Compound, Space group, Case, Functional, ⁶⁹Ga nuclear quadrupole coupling eQV_zz/h [MHz], EFG asymmetry parameter η, ∫(ρ↑ − ρ↓) dV over the atom's Voronoi cell [electrons], s-projected spin magnetization within the atom's PAW sphere [electrons], p contribution to the site's PAW-sphere spin magnetisation [electrons], d contribution to the site's PAW-sphere spin magnetisation [electrons]
wurtzite GaN, P63mc, "interstitial N, charge +1, spin 1, about Cs symmetry, nucleus: Ga with 4 N at 1.96 Å, 2.91 Å from the atom with the most spin", DFT-HSE06, 2.43, 0.82, 0.002, -0.001, -0.001, 0.001